Simulation summary

Within TASK on r2SCAN+rVV10 geometries, a ferroelectric Pca2_1 HfO2(001) film sandwiched between W(110) electrodes under short-circuit conditions (8 cation planes thick, bcc W strained to fit the film, abrupt single-domain model, polarization counted from cubic fluorite, with 1 O removed for each outermost cation at its top interface, polarized away from the top interface) (remark: not checked against measurements) is found to have a Δ(E_CBM − E_F) at the top interface relative to the stoichiometric termination of -0.18 eV.
Within PBEsol on r2SCAN+rVV10 geometries, a ferroelectric Pca2_1 Hf0.5Zr0.5O2(001) film sandwiched between Mo(110) electrodes under short-circuit conditions (8 cation planes thick, ordered alloy, bcc Mo strained to fit the film, abrupt single-domain model, polarization counted from cubic fluorite, with Zr in place of all the outermost cations at its top interface, polarized toward the top interface) (remark: not checked against measurements) is found to have a Δ(E_CBM − E_F) at the top interface relative to the stoichiometric termination of 0.65 eV.
a polar Pca2_1 ZrO2(001) slab between the Ti faces of two TiN(111) electrodes shorted together (8 cation planes thick, rock-salt TiN strained to fit the film, abrupt single-domain model, polarization counted from cubic fluorite, with 1/2 N added for each outermost cation at its top interface, polarized toward the top interface) was studied in r2SCAN+rVV10 (remark: not checked against measurements; a band edge is near the Fermi level in r2SCAN+rVV10, so carriers may spill into the film in the reference capacitor; electrons in the film probably pin an interface's barrier in the reference capacitor), where its Δ(E_CBM − E_F) at the top interface relative to the stoichiometric termination equals 0.26 eV.
Within TASK on r2SCAN+rVV10 geometries, a shorted capacitor of polar (Pca21) HfO2 (001) between Ti-ended TiN(111) electrodes (8 cation planes thick, rock-salt TiN strained to fit the film, abrupt single-domain model, polarization counted from cubic fluorite, with 1/2 O added and 1/2 H added for each outermost cation at its top interface, polarized toward the top interface) (remark: not checked against measurements) is found to have a Δ(E_CBM − E_F) at the top interface relative to the stoichiometric termination of -0.18 eV.
a w-Al0.67Sc0.33N(0001) capacitor (Mo(110) electrodes, shorted, V = 0) (8 cation planes thick, ordered alloy with zigzag chains of the rarer cation, bcc Mo strained to fit the film, abrupt single-domain model, with 1/3 N added for each outermost cation at its top interface, polarized toward the top interface) was studied in LDA on r2SCAN+rVV10 geometries (remark: not checked against measurements), where its Δ(E_CBM − E_F) at the top interface relative to the stoichiometric termination equals 0.14 eV.
a shorted capacitor of polar (Pca21) Hf0.5Zr0.5O2 (111) between Pt(111) electrodes (6 cation planes thick, ordered alloy, fcc Pt strained to fit the film, abrupt single-domain model, polarization counted from cubic fluorite, with 1/2 O removed and 1/2 N added for each outermost cation at its top interface, polarized toward the top interface) was studied in TASK on r2SCAN+rVV10 geometries (remark: not checked against measurements; an electrode reconstructed; an electrode reconstructed in the reference capacitor), where its Δ(E_CBM − E_F) at the top interface relative to the stoichiometric termination equals -0.27 eV.
a shorted capacitor of wurtzite Al0.67Sc0.33N (0001) between W(110) electrodes (8 cation planes thick, ordered alloy with zigzag chains of the rarer cation, bcc W strained to fit the film, abrupt single-domain model, with 1/3 N added for each outermost cation at its top interface, polarized toward the top interface) was studied in RPBE on r2SCAN+rVV10 geometries (remark: not checked against measurements), where its Δ(E_CBM − E_F) at the top interface relative to the stoichiometric termination equals 0.09 eV.
(0001)-oriented wurtzite-type AlN between Ru(0001) electrodes at zero bias (8 cation planes thick, hcp Ru strained to fit the film, abrupt single-domain model, with 2/3 N added for each outermost cation at its top interface, polarized away from the top interface) was studied in TASK on r2SCAN+rVV10 geometries (remark: not checked against measurements; sensitive to the k-mesh in the reference capacitor), where its Δ(E_CBM − E_F) at the top interface relative to the stoichiometric termination equals -1.32 eV.